crystal; method; remark; n (λ = 1550 nm)
As12Se88 glass (at.%); r2SCAN with HSE06's shift; a learned potential made the glass; 2.715